At the PET-MAD-S 1.6 (machine-learned potential) level, LaSc2RhZn2 in I4mm (remark: doubtful: the cell and its end members may not have kept one structure) shows an energy of mixing from Sc3RhZn2 and La3RhZn2 in the P4/mmm structure of 48.55 meV/atom.
At the DFT (PBEsol) level, the La-Sc-Rh-Zn compound La5ScRh2Zn4 in I4mm, No. 107 (remark: doubtful: the cell and its end members may not have kept one structure) shows an energy of mixing from Sc3RhZn2 and La3RhZn2 in the P4/mmm structure of 31.62 meV/atom.